First-principles data

BeMg₃Se₄ (beryllium magnesium selenide) (space group I-42m)
functional: DFT-PBEsol
hole mass (harmonic mean over directions): 0.464 m_e
shear modulus (Hill average): 20.33 GPa
Young's modulus (Hill average): 54.21 GPa
elastic constant C11: 71.88 GPa
elastic constant C12: 45.32 GPa

LiAgTa₂O₆ (lithium silver tantalum oxide) (space group R3)
functional: DFT (LDA)
volume: 11.1 Å³/atom

NaMgCuF₆ (sodium magnesium copper fluoride) (space group P312)
functional: r2SCAN+SOC
remark: doubtful
mean electron mass: 5.88 m_e

WZrO4 (space group Imm2)
functional: SOGGA
energy of formation: -2.26 eV/atom

MgZn2Se2Te (space group Cm)
functional: DFT (r2SCAN)
calculated band gap: 2.00 eV

Mg₂CdHgZnS₅ (space group Cm)
functional: DFT (r2SCAN)
volume: 23.1 Å³/atom

Mg₂Cd₄S₃Se₃ (space group P3m1), biaxially strained by +1% in the (0001) plane
functional: r2SCAN0
calculated smallest direct gap: 3.006 eV

SnGeSi₆ (space group P-42m), biaxially strained by -2.4% in the (001) plane
functional: DFT (r2SCAN)
strain normal to the (001) plane: 1.786 %